DFT results

## Ba2SnTe4 (I4/mmm)
DFT (PBEsol) results
near-Fermi-level density of states (DOS, window half-width ≈ 0.2 eV): 0.804 states/eV per atom

## Pt$_{2}$GeSi (Pmc2$_{1}$), (001) plane strained biaxially by -0.75%
optB88-vdW results
near-Fermi-level density of states (DOS, window half-width ≈ 0.2 eV): 0.251 states/eV per atom

## rock-salt zirconium(III) nitride, (001) plane strained biaxially by +1.6%
DFT (PBEsol) results
near-Fermi-level density of states (DOS, window half-width ≈ 0.2 eV): 0.336 states/eV per atom
⟨v$_{F}$⟩: 9.994 10⁵ m/s
E$_{strain}$: 11.81 meV per atom
direction-averaged in-plane stress σ$_{ip}$ (positive for tension): 9.527 GPa

## MnPtGe (P4$_{2}$/mmc)
rev-vdW-DF2 results
near-Fermi-level density of states (DOS, window half-width ≈ 0.2 eV): 0.517 states/eV per atom
spin polarisation in the vicinity of the Fermi level: -12.47 %
maximum local spin moment: 3.740 μ_B

## LaHg$_{2}$ (P6/mmm)
DFT (PBEsol) results
near-Fermi-level density of states (DOS, window half-width ≈ 0.2 eV): 0.697 states/eV per atom
⟨v$_{F}$⟩: 5.607 10⁵ m/s

## Nb$_{3}$C$_{2}$ (P6$_{3}$/mmc), in the Zr$_{3}$C$_{2}$ lattice
DFT-LDA results
near-Fermi-level density of states (DOS, window half-width ≈ 0.2 eV): 0.975 states/eV per atom

## BaMoS3 (P63/mmc), -1.6% biaxial strain in the (11-20) plane
DFT (PBEsol) results
near-Fermi-level density of states (DOS, window half-width ≈ 0.2 eV): 0.452 states/eV per atom
spin polarisation in the vicinity of the Fermi level: 69.28 %
maximum local spin moment: 1.001 μ_B
E$_{strain}$: 4.649 meV per atom
direction-averaged in-plane stress σ$_{ip}$ (positive for tension): -2.008 GPa

## hexagonal Ni$_{2}$In
DFT (PBE) results
remark: doubtful
near-Fermi-level density of states (DOS, window half-width ≈ 0.2 eV): 0.664 states/eV per atom